First-principles data

Task: estimate the LDA on r²SCAN geometries result for glide on (111) with slip vector 1/2[11̄0] in HfN (Fm3̄m, No. 225) (remark: not checked against measurements).
Answer: unstable stacking energy, atoms relaxed only perpendicular to the fault plane 2408 mJ/m²

Q: What does r²SCAN+rVV10 give for zinc blende Zn0.67Mg0.33O with Sr on 8.33% of the cation sites (stress-free, one quasi-random Zn28Mg16Sr4O48 cell)?
A: The effective CN of Zn is 4.0, the average first-shell bond length of Zn is 1.979 Å, the effective CN of Mg is 4.0, the average first-shell bond length of Mg is 1.966 Å, the effective CN of Sr is 4.0 and the average first-shell bond length of Sr is 2.330 Å.

Q: What does DFT-PBEsol give for the step along [1-10] on the (110) surface of W (Im-3m) (unreconstructed, one layer high, from the vicinal (5 5 -2) surface with terraces 7.9 Å wide, for the W atom with 9 neighbours within 3.28 Å)?
A: The outward displacement from the bulk position normal to the vicinal surface is -0.15 Å, the average bond length change relative to bulk is -2.2 % and the centre of the occupied d band (ε_d − E_F) is -2.48 eV.

Q: What does rev-vdW-DF2 with HSE06 band edges give for S on O's site in monoclinic ZrO2 (P21/c) (on the 4e site with 3 Zr + 1 O neighbours at a mean 2.21 Å, with the pure elements as reservoirs) (remark: not checked against measurements)?
A: The formation energy (E_F = E_g/2) is 4.74 eV and the most stable charge state with the Fermi level at midgap is 0.00 e.

Q: What does DFT-HSE06 give for interstitial Ru in monoclinic HfO2 (P21/c)?
A: The distance between Ru and its nearest neighbor O in the +4 charge state is 1.89 Å, the distance between Ru and its nearest neighbor O in the +3 charge state is 1.97 Å, the distance between Ru and its nearest neighbor O in the +2 charge state is 2.03 Å, the distance between Ru and its nearest neighbor O in the +1 charge state is 2.06 Å, the distance between Ru and its nearest neighbor O in the 0 charge state is 2.08 Å and the distance between Ru and its nearest neighbor O in the -2 charge state is 2.02 Å.

Task: estimate the ωB97M-V//r²SCAN+rVV10 result for the etch step (*Si)GeH2F → *SiH + GeHF(g) (GeHF leaving) on Si(111), with one H on each top Si atom (1.15 nm² cell) (remark: r2SCAN+rVV10 missed its lab check on barriers; a higher saddle may lie on the way; other bonds change too; the products lie above the transition state; the saddle covers only a later part of the step).
Answer: kinetic barrier 1.23 eV and highest overall barrier between any state and a later state, with the desorption step counted 1.41 eV

Task: estimate the ωB97M-V//ωB97X-D3(BJ) result for gaseous Hf(OMe) (name: methoxohafnium) (remark: spin-contaminated).
Answer: ΔE_relax (cation, neutral geometry → cation geometry) -0.17 eV

Task: estimate the DD-r²SCAN result for antisite As on the Ga sublattice in zinc-blende GaAs (F4̄3m, No. 216) (charge-state-specific ground-state geometry).
Answer: one third of the trace of the isotropic elastic dipole tensor, Tr(P)/3, in the +1 charge state with the Fermi energy at the valence-band edge (positive if the defect expands the lattice) 4.0 eV